alpha-cristobalite SiO2 (101) surface carrying 4.9 × 10¹⁴ single silanols/cm², band of the Si-O stretch of OH bonded to Si (mixed with the motion of the slab's own bonds; 2 modes per cell) at the reacting site before the step O-HfI3* + H → O-HfI2* + HI (earlier: HfI4 binds at O-H and loses I as HI), 1.6 nm² cell by rev-vdW-DF2 (remark: not checked against measurements) => IR band intensity per simulation cell (electric field along the surface normal) 20 km/mol